optB88-vdW predicts that delta-molybdenum mononitride [P6_3mc] has a cell length a of 5.757 Å and a cell parameter along the c axis of 5.669 Å. As measured, MoN (P63mc) has a = 5.725, c = 5.608 Å (hexagonal, superstructure cell with doubled axes).